First-principles data

When ruthenium monoaluminide (RuAl) (Pm-3m) (0.2 at.% excess Ru) is calculated with r2SCAN + dilute-defect thermodynamics (remark: this method missed its lab check on diffusion in compounds; uses lower magnetic states in which it wasn't relaxed), the apparent activation energy for diffusion by the Al vacancy mechanism at 300 °C, including vacancy formation and migration is 4.73 eV, the apparent activation energy for diffusion by the Ru vacancy mechanism at 300 °C, including vacancy formation and migration is 4.08 eV, the effective activation energy for diffusion via the Al antisite-vacancy pair at 300 °C (formation + migration) is 6.10 eV, the effective activation energy for diffusion via the Ru antisite-vacancy pair at 300 °C (formation + migration) is 4.45 eV and the apparent activation energy for interstitial-mediated diffusion at 300 °C, Ru interstitial, formation plus migration is 4.86 eV. We ran r2SCAN+rVV10 on the reaction H(surface) + 1/2 F2(g) → F(surface) + 1/2 H2(g) on H-terminated Si(111) (one H per top Si atom) with 7.8 H per nm² replaced by F (1.15 nm² cell) (remark: this method missed its lab check on metals) and found that its ΔEr averaged over coverage from 0 to this value is -3.79 eV. When cleavage through a sheet of interstitial B in the (0001) plane of Ru (P63/mmc) (3.95 B per nm² or 1 per 4 primitive cells of the plane, neutral cell, cut between atomic planes 2.13 Å apart) is calculated with DFT-r2SCAN, the rigid decohesion energy at an opening of 0.25 Å is 0.426 J/m², the rigid decohesion energy at an opening of 0.45 Å is 1.098 J/m², the rigid decohesion energy at an opening of 0.59 Å is 1.622 J/m², the rigid decohesion energy at an opening of 0.65 Å is 1.850 J/m², the rigid decohesion energy at an opening of 0.9 Å is 2.752 J/m² and the rigid decohesion energy at an opening of 1.4 Å is 4.131 J/m². When HCl adsorbed on fluorinated hexagonal La2O3(0001), with 15.0 F per nm² (coverage 0.83 per nm², intact) is calculated with r2SCAN+rVV10 (remark: one of several forms of this termination; the surface is metastable, as it has a lower form; at best metastable, as a reacted form is lower in r2SCAN+rVV10), the surface distortion energy is 0.05 eV, the adsorbate strain energy (distortion/interaction analysis) is 0.01 eV, the interaction energy (E_int) of the distorted fragments, adsorbate and surface is -0.49 eV, the adsorption energy contribution from nonlocal vdW correlation is -0.11 eV, the ZPE change on adsorption is 0.05 eV and the highest harmonic wavenumber of the adsorbate is 2678 cm^-1. When a stack of MoS2, MoS2 and WS2 (bottom to top) in AbA BcB AbA stacking (sites lettered from the bottom, anions in capitals, strained to a common lattice) is calculated with HSE06 on r2SCAN+rVV10 geometries (remark: not checked against measurements), the absolute Γ-point VBM position (referenced to the vacuum above) is -5.722 eV, the layer 1 contribution to the VBM (layers counted from the bottom) is 13 %, the layer 2 contribution to the VBM (layers counted from the bottom) is 53 %, the layer 3 contribution to the VBM (layers counted from the bottom) is 34 %, the E_CBM at K w.r.t. the vacuum above the top surface is -4.197 eV and the fraction of the CBM probability density in layer 1 from the bottom is 100 %. We ran rev-vdW-DF2 on OH adsorbed on Pt(111) and found that its total net Bader charge summed over the adsorbate atoms is -0.34 e, its work-function difference between the surface with and without the adsorbate, one adsorbate per 1.29 nm² is -0.14 eV and its highest harmonic vibrational frequency of the adsorbate is 3514 cm^-1. We ran rev-vdW-DF2 on BH overlayer on Rh(111) (1.01 nm² cell) and found that its Φ(θ = 15.9 nm⁻²) is 5.46 eV, its Δq_Bader per adsorbate (mean, negative for electron gain) at 15.9 nm⁻² is 0.30 e, its Φ(θ = 17.9 nm⁻²) is 5.24 eV, its Δq_Bader per adsorbate (mean, negative for electron gain) at 17.9 nm⁻² is 0.25 e, its Φ(θ = 19.9 nm⁻²) is 5.37 eV and its Δq_Bader per adsorbate (mean, negative for electron gain) at 19.9 nm⁻² is 0.17 e. We ran DFT-r2SCAN on a Ga atom (with a share of the trapped electrons; neighbours O at 1.86, 1.89 and 1.94 Å; nearest metal In at 2.71 Å; 1.7 Å from the defect) at an O vacancy (charge 0; the missing O was bonded to 3 In and 1 Ga; nearest metals In at 1.7 Å, Ga at 1.7 Å, In at 2.6 Å, In at 2.8 Å and In at 3.5 Å) in a-In–Ga–Zn–O with cation ratio In:Ga:Zn = 3:1:1 (remark: not checked against measurements; a learned potential made the glass; with the core hole its sign may differ) and found that its Ga 1s XPS binding energy shift (initial-state approximation) referenced to the mean of all Ga sites in the defect-free film is 0.16 eV and its initial-state Ga 1s core-level binding energy shift relative to the same atom in the defect-free structure is 0.39 eV. When the etch step *CuF + *F → CuF2(g) (the Cu is an adatom, and takes F from the terrace) on F-covered Cu(100) (8.9 F atoms per nm² on the terrace) (1.01 nm² cell) is calculated with r2SCAN+rVV10 (remark: not checked against measurements; the open-shell product is less sure), the energy of reaction with the products at infinite separation is 2.50 eV and the E_des(product) is 3.09 eV. We ran B3LYP-D4/C-PCM on the second intermediate in the aqueous cleavage of the B-O bond of BF2-OSi(OH)3 (a cluster model of borosilicate glass) by HF with H3O⁺ (3 further explicit waters, etchant at 1 mol/L, its parts already together, associative path; at this point: adduct) and found that its B–O_LG distance (LG: leaving group) is 1.531 Å. We ran r2SCAN+rVV10//rev-vdW-DF2 on the elementary step CH3CH(CH3)NCCH3* → CH3CH(CH3)NCCH2* + H* at the Ni/Si-terminated (111) surface of NiSi (remark: not checked against measurements) and found that its reaction energy for separately adsorbed reactants and products is -0.10 eV. When the addition reaction WOF4 + SiH4 → W(SiH3)(OH)F4 in the gas phase is calculated with ωB97M-V//ωB97X-D3(BJ) (remark: not checked against measurements), the enthalpy change from reactants to products at 298 K is 108.2 kJ/mol, the ΔG_rxn (100 °C, 1 bar) is 153.5 kJ/mol, the ΔG_rxn (200 °C, 1 bar) is 165.8 kJ/mol, the ΔG_rxn (300 °C, 1 bar) is 177.9 kJ/mol and the ΔG_rxn (400 °C, 1 bar) is 189.8 kJ/mol. When a free pair of neutral chlorine and barium atoms (lowest electronic state found, positive if the Ba end is positive) is calculated with scalar-relativistic r2SCAN, the dipole at 0.6 Å internuclear separation is -1.61 D, the dipole at 0.7 Å internuclear separation is 0.73 D, the dipole at 0.8 Å internuclear separation is 2.18 D, the dipole at 0.9 Å internuclear separation is 1.42 D, the dipole at 1 Å internuclear separation is 1.17 D and the dipole at 1.1 Å internuclear separation is 2.73 D. We ran PBEsol ΔSCF on HSE06 geometries on a Si atom (bonded to 1 H at 1.47 Å and 3 O at 1.61 to 1.64 Å; bonded to the added H; 3.4 Å into the amorphous SiO2 from the interface) at an O vacancy with added H (charge +1; 2.8 Å into the amorphous SiO2 from the interface) in a stack of amorphous InGaZnO4 capped with amorphous SiO2 (model no. 2) (remark: atoms' shifts narrowly missed their lab check; one small model of the interface; atoms move off their sites; the frozen core made Si's shifts 12% too large in test molecules) and found that its ΔBE(Si 2p) vs. the interior mean of defect-free amorphous SiO2 is -0.20 eV, its Si 2p initial-state shift with respect to the average binding energy in the interior of the amorphous SiO2 without the defect is 0.02 eV and its final-state shift ΔEFS(Si 2p) vs. the mean line inside a-SiO2 without the defect is -0.22 eV. We ran r2SCAN+rVV10 on rescaled r2SCAN geometries on the point defect B_i in copper dialuminide (CuAl2) (I4/mcm) (most stable site, B next to 5 Al and 2 Cu, B taken from α-rhombohedral B) (remark: not checked against measurements) and found that its dissolution energy neglecting zero-point vibrations is 1.11 eV. When the reaction SiH4(g) → SiH3* + H* (dissociative adsorption; SiH3 goes to the Ge atom and H to the Si atom) at the two atoms of one dimer (bare Si and bare Ge) on H/Si(001)-(2×1), H-covered everywhere but the reaction site (2.36 nm² cell) is calculated with transition-state theory on ωB97M-V//r2SCAN+rVV10 (remark: r2SCAN+rVV10 missed its lab check on barriers), the lg(r/s⁻¹) per free surface site, gas → TS, 1 Torr, 400 °C is 2.4, the lg(r/s⁻¹) per free surface site, gas → TS, 1 Torr, 600 °C is 2.6, the lg(r/s⁻¹) per free surface site, gas → TS, 1 Torr, 800 °C is 2.8, the lg(r/s⁻¹) per free surface site, gas → TS, 1 Torr, 1000 °C is 2.9, the common logarithm of the rate constant in s⁻¹ for the adsorbed reactant to cross the barrier at 400 °C is 9.0 and the common logarithm of the rate constant in s⁻¹ for the adsorbed reactant to cross the barrier at 600 °C is 9.7. We ran PBEsol on HSE06 geometries on N on O's site next to Zn on Ga's site in InGaZnO4 (P2/m) (Ga and Zn ordered in rows, charge +3, spin 1/2, on the O site with 1 Ga and 3 In at a mean 2.15 Å, about C1 symmetry, nucleus: Zn with 4 O at 1.88 to 2.07 Å, part of the defect, 2.74 Å from the atom with the most spin) (remark: the isotropic part lacks core polarization) and found that its isotropic part of the zinc-67 hyperfine coupling is 4.34 MHz and its b(⁶⁷Zn) (hyperfine convention A∥ = a + 2b) is 0.77 MHz. We ran ωB97M-V//r2SCAN+rVV10 on the reaction In* + 3 F* + 2 SiBr4(g) → In vacancy + InFBr2(g) + 2 SiFBr3(g) at a top In atom (originally bonded to 3 O and 3 F) on fluorinated bixbyite In2O3(111), with 3.4 F per nm² (1.78 nm² cell) (remark: r2SCAN+rVV10 missed its lab check on which materials etch) and found that its energy of the overall reaction per atom removed is 3.86 eV. When SiHMe3 adsorbed on hydroxylated monoclinic ZrO2(-111), with 4.5 bridging OH per nm² (coverage 0.75 per nm², intact) is calculated with ωB97M-V//r2SCAN+rVV10 (remark: not checked against measurements), the electronic adsorption energy ΔE_ads, exothermic negative is -0.75 eV. When H interstitial in amorphous In-Ga-O (In:Ga = 3:1) (180-atom sample no. 1) is calculated with HISS (remark: a learned potential made the glass; the activation energy is too high, to judge by measurements; the highest saddle's energy is only estimated), the percolation barrier for migration, referenced to the deepest site, charge +1 is 1.44 eV. We ran rev-vdW-DF2 on the reaction CH3Cl* → CH3* + Cl* on Mo(321) and found that its breaking C-Cl bond distance at the TS is 2.26 Å, its imaginary frequency of the transition state (magnitude, rigid slab) is 263 cm^-1, its net QTAIM charge on the adsorbate in the transition state is -0.37 e and its change in forward activation energy on including zero-point energy is -0.08 eV. When the reactant complex of the gas-phase ligand exchange Si(CH3)3(N(CH3)2) + AlH3 → SiH(CH3)2(N(CH3)2) + AlH2(CH3) (singlet) is calculated with ωB97X-D3(BJ), the r(Al–C) for the bond made in the reaction is 3.43 Å and the Al-C Mayer bond order (bond formed by the reaction) is 0.00. When the point defect Sb_N in wurtzite aluminium nitride (in its lowest form at each charge) is calculated with DFT-HSE06 (remark: not checked against measurements), the (+/2+) CTL above the VBM is 1.38 eV, the pressure coefficient of ε(+2/+1) − EV is 7 meV/GPa and the pressure coefficient of EC − ε(+2/+1) is 37 meV/GPa. When a Si atom (in SiH3; bonded to 3 H, and to O of the surface) of the adsorbed product of the step O-H* + Si2H6 → O-SiH3* + SiH4 on amorphous SiO2 with 4.1 OH groups/nm² (coverage 0.69 per nm²) is calculated with r2SCAN on r2SCAN+rVV10 geometries (remark: one small patch, and a learned potential made the glass; the surface is metastable, as it has a lower form; the product may have lower forms), the atoms-in-molecules (AIM) charge on Si in the ground state is 2.79 e, the net Bader charge of the core-ionized silicon atom, core-hole charge included is 2.15 e and the ΔN_Bader of the adsorbate (core-hole state minus ground state, overestimates charge transfer) is 0.23.